DFT results

We ran vdW-DF2 on TaW7As8 [Cm] (remark: doubtful: it includes the strain energy of another functional's geometry) and found that its ΔH_mix relative to WAs (Pnma) and TaAs (Pnma) is -8.557 meV/atom.